DFT results

We ran HSE06 on Rb3Co(NO3)Cl4 (Pnma, No. 62) and found that its maximum absolute local magnetic moment on Co (atomic-sphere integration) is 2.59 μB.